When SnSeS (space group I2$_1$2$_1$2$_1$) (m/n superlattice, m = 1, n = 1) is calculated with TASK (remark: doubtful), the m$_h$* (harmonic average over directions) is 0.832 m_0.

When Cs$_2$KCu$_3$AsP (space group R3m) is calculated with DFT (PBEsol), the m$_h$* (harmonic average over directions) is 1.296 m_0.